Simulation summary

Calculations on a phosphorus dopant on an arsenic site (PAs) (8-fold site) in rhombohedral RbCd4As3 (space group R-3m) (1 in 12) with r2SCAN meta-GGA yield a density of states N(E) averaged over approximately EF ± 0.4 eV of 0.047 states/eV per atom.

With LAK, we obtain for neutral antisite tin on the cadmium sublattice (SnCd) in hexagonal Pt2CdSn (space group P-6m2) (32-atom cell) a density of states N(E) averaged over approximately EF ± 0.4 eV of 0.332 states/eV per atom.

Calculations on monoclinic SnCSi6 (space group Pm) with GGA-PBE yield a density of states N(E) averaged over approximately EF ± 0.4 eV of 0.164 states/eV per atom.

Calculations on O substituting for C in Hf5C2N3 (space group C2/m) (1 in 6) with GGA-PBE yield a density of states N(E) averaged over approximately EF ± 0.4 eV of 0.244 states/eV per atom.

Calculations on a neutral silver monovacancy (VAg) (site 1 of 3) in dyscrasite (Ag3Sb) (space group Pmm2) (32-atom cell) with GGA-PBE yield a density of states N(E) averaged over approximately EF ± 0.4 eV of 0.318 states/eV per atom.

Calculations on tetragonal Zr2In2CN3 (space group P4/mmm) with WC yield a density of states N(E) averaged over approximately EF ± 0.4 eV of 0.173 states/eV per atom.

With GGA-PBEsol, we obtain for a neutral tantalum monovacancy (VTa) (next to 10 Al and 2 Ta) in orthorhombic Ta3Al5 (space group Pmmm) (32-atom cell) a density of states N(E) averaged over approximately EF ± 0.4 eV of 0.458 states/eV per atom.

With GGA-PBE, we obtain for a neutral tin monovacancy (VSn) in hexagonal SnSi3 (space group P-6m2) (32-atom cell) a density of states N(E) averaged over approximately EF ± 0.4 eV of 0.175 states/eV per atom.

Calculations on orthorhombic ZrSc5GaTe2 (space group Amm2) with GGA-PBEsol yield a density of states N(E) averaged over approximately EF ± 0.4 eV of 0.912 states/eV per atom and a ΔH_mix relative to Sc6GaTe2 (P-62m) and Zr6GaTe2 (P-62m) of -14.28 meV/atom.

Calculations on a neutral Ru-on-Si antisite in Ru2HgSi (space group P4/mmm) (32-atom cell) with GGA-PBE (remark: doubtful) yield a density of states N(E) averaged over approximately EF ± 0.4 eV of 0.990 states/eV per atom.

With GGA-PBE, we obtain for tetragonal Nb5Sb4 (space group I4/m) a density of states N(E) averaged over approximately EF ± 0.4 eV of 0.477 states/eV per atom.

Calculations on a sheet of NbSnPtS6 with optB88-vdW yield a density of states N(E) averaged over approximately EF ± 0.4 eV of 0.360 states/eV per atom.

Calculations on orthorhombic TaNb7N8 (space group Fmm2) with GGA-PBEsol yield a density of states N(E) averaged over approximately EF ± 0.4 eV of 0.120 states/eV per atom.

With GGA-PBEsol, we obtain for a neutral Ti vacancy in TiIrO4 (space group Cmmm) (24-atom cell) a density of states N(E) averaged over approximately EF ± 0.4 eV of 0.550 states/eV per atom.

Calculations on monoclinic HfWO4 (space group Pc) with r2SCAN meta-GGA yield a density of states N(E) averaged over approximately EF ± 0.4 eV of 0.342 states/eV per atom.

With GGA-PBEsol, we obtain for a zirconium dopant on a titanium site (ZrTi) in orthorhombic TiTaSi4 (space group F222) (1 in 6) a density of states N(E) averaged over approximately EF ± 0.4 eV of 0.271 states/eV per atom.

With GGA-PBEsol, we obtain for monoclinic Nb4V2C3N3 (space group C2/m) a density of states N(E) averaged over approximately EF ± 0.4 eV of 0.520 states/eV per atom.

Calculations on monoclinic Hf5NbN6 (space group C2/m) with GGA-PBEsol yield a density of states N(E) averaged over approximately EF ± 0.4 eV of 0.315 states/eV per atom.

With DFT-LDA, we obtain for neutral antisite silicon on the nickel sublattice (SiNi) in cubic CoNi3Si8 (space group Pm-3m) (24-atom cell) a density of states N(E) averaged over approximately EF ± 0.4 eV of 0.269 states/eV per atom.

With GGA-PBE, we obtain for cubic TiCrCo4 (space group F-43m) a density of states N(E) averaged over approximately EF ± 0.4 eV of 1.489 states/eV per atom, a spin polarisation in the vicinity of the Fermi level of -10.36 % and a maximum local spin moment of 2.603 μB.

Calculations on a free-standing 2D crystal of Hf3VSe8 with GGA-PBE (remark: doubtful) yield a density of states N(E) averaged over approximately EF ± 0.4 eV of 0.433 states/eV per atom.

With LAK, we obtain for a cadmium dopant on an aluminum site (CdAl) (next to 8 Al, 2 Ti and 2 W) in monoclinic TiWAl6 (space group C2/m) (1 in 18) a density of states N(E) averaged over approximately EF ± 0.4 eV of 0.245 states/eV per atom.

With GGA-PBEsol, we obtain for Pd6GeSi2 (space group P31m) a density of states N(E) averaged over approximately EF ± 0.4 eV of 0.216 states/eV per atom.

Calculations on C substituting for N in BaN2 (space group C2/c) (1 in 16) with DFT-LDA yield a density of states N(E) averaged over approximately EF ± 0.4 eV of 0.493 states/eV per atom.